Simulation summary

With DFT (r2SCAN), we obtain for tetragonal Fe2 Ga2 Ir1 Pt1 Ti2 [P-4m2, #115] an iridium electric field gradient (Vzz) of -3.01 ×10²¹ V/m² and an EFG asymmetry parameter η at the Ir site of 0.13.